DFT results

r2SCAN+rVV10 gives the lithium barium bismuth selenide LiBaBiSe<sub>3</sub> [P2<sub>1</sub>/m] a volume of 28 Å³/atom. DFT-HSE06 predicts that BaHoFe2O5 [Pmma] (remark: 4f moments left out) has a sizes of the largest moments within atomic spheres (Fe) of 3.79 μB and a sizes of the largest moments within atomic spheres (O) of 0.14 μB. DFT-r2SCAN predicts that the Sr-Cu-Au compound Sr<sub>3</sub>Cu<sub>4</sub>Au<sub>2</sub> [C2/m] has a states at the Fermi level of 0.35 per eV per atom. r2SCAN+U gives CuMoSbO6 [P42nm] a magnetic moment of 0.0 μB/atom. r2SCAN+rVV10 gives C<sub>10</sub>H<sub>22</sub>O<sub>2</sub>Sn [P-1] a hole mass (along a) of 1.1 m_e and a hole mass (at 8° from c) of 37 m_e. DFT-r2SCAN gives F4 K1 O1 V1 [P2<sub>1</sub>/c] an electrons per atom (filled shells, K 3p) of 6.0, a band centre from the valence band top (filled shells, K 3p) of -9.28 eV, an electrons per atom (filled shells, V 3d) of 2.7, a band centre from the valence band top (filled shells, V 3d) of -2.74 eV, an electrons per atom (filled shells, O 2p) of 4.5 and a band centre from the valence band top (filled shells, O 2p) of -1.01 eV. DFT-r2SCAN gives the Y-Ru compound Y<sub>5</sub>Ru<sub>2</sub> [C2/c] a bulk modulus of 62 GPa. DFT-r2SCAN gives Cu2 S1 Se1 [P-4m2] (remark: metallic, and in good metals electrons carry most of the heat) a bulk over shear modulus of 5.54, a longitudinal sound speed of 4.45 km/s, a transverse sound speed of 1.70 km/s, a mean sound speed of 1.93 km/s, a Debye temperature of 216 K and a minimum lattice thermal conductivity of 0.62 W/(m K). DFT-r2SCAN predicts that As4 Hf1 Ni3 Pd1 Zr2 [Pm] has a mean Bader charge (Hf) of 1.70 e, a mean Bader charge (Zr) of 1.60 e, a mean Bader charge (Ni) of -0.17 e, a mean Bader charge (Pd) of -0.62 e and a mean Bader charge (As) of -0.95 e. r2SCAN+rVV10 predicts that the thallium neptunium selenide Tl<sub>8</sub>NpSe<sub>6</sub> [R-3] has a volume of 31 Å³/atom. r2SCAN+rVV10 predicts that Mg1 Na4 Si2 Te6 [C2] has a shear modulus of 16.4 GPa, a Young's modulus of 40.6 GPa, a Poisson ratio of 0.24, a density of 4.13 g/cm³, a hydrostatic bulk modulus of 25.9 GPa and a universal anisotropy index of 0.27. r2SCAN+rVV10 predicts that KNaBeBr4 [P21/m] has a field gradient Vzz (K) of -0.76 ×10²¹ V/m², a field gradient's asymmetry (K) of 0.33, a quadrupole coupling size (K) of 1.11 MHz, a highest NQR line (K) of 0.565 MHz, a field gradient Vzz (Na) of 0.39 ×10²¹ V/m² and a field gradient's asymmetry (Na) of 0.58. DFT-r2SCAN gives the Co-Au-Zn compound CoAu<sub>5</sub>Zn<sub>6</sub> [C2/m] a mean Bader basin volume (Co) of 13.2 Å³, a mean Bader basin volume (Au) of 19.8 Å³ and a mean Bader basin volume (Zn) of 11.5 Å³. DFT-r2SCAN predicts that the Co-Rh-Ir compound CoRh<sub>3</sub>Ir<sub>12</sub> [P4/mmm] has a mean Bader charge (Co) of 0.62 e, a mean Bader charge (Rh) of 0.17 e and a mean Bader charge (Ir) of -0.09 e. r2SCAN+rVV10 predicts that Tl2O2BrCl [Pmm2] has a nearest neighbours (Tl–O) of 2.21 Å, a nearest neighbours (Tl–Cl) of 2.62 Å and a nearest neighbours (Tl–Br) of 2.73 Å. DFT-r2SCAN predicts that the Mg-In-Sn compound Mg<sub>6</sub>In<sub>12</sub>Sn [R-3m] has a volume of 25 Å³/atom.